Rb3SbO4 (Imm2), on the lattice of Cs3SbO4; DFT (PBEsol); electron effective mass: 0.46 mₑ
rock-salt BaO (Fm-3m); HSE06 hybrid DFT; electron effective mass: 0.49 mₑ; vs measured: BaO (phase not stated): electron mass 0.86 m_e (500 to 700 K, polaron, Hall mobility)
rhombohedral GdHO (R$\bar{3}$m, No. 166), (0001) biaxial strain, ε = -1.5%; r2SCAN meta-GGA; electron effective mass: 0.71 mₑ
triclinic C$_{8}$H$_{6}$N$_{2}$O$_{2}$Se$_{4}$ (P$\bar{1}$, No. 2), at 1.5 GPa; rVV10 (remark: doubtful: the gap is so narrow that the bands may be inverted); electron effective mass: 0.66 mₑ
orthorhombic Cl$_{2}$F$_{3}$GeI (Cmce, No. 64); HSE06+D3 (remark: doubtful: it relaxed to a cell whose proportions differ from the given one's by over 8%); electron effective mass: 0.96 mₑ
monoclinic Ag$_{3}$F$_{7}$Hf (Cm, No. 8); r2SCAN meta-GGA; electron effective mass: 0.66 mₑ
monoclinic BaLaNbO$_{6}$Sr (Cm, No. 8); DFT-LDA (remark: doubtful); electron effective mass: 0.99 mₑ
triclinic C$_{4}$H$_{6}$N$_{4}$O$_{3}$Se$_{2}$ (P$\bar{1}$, No. 2); HISS; electron effective mass: 2.38 mₑ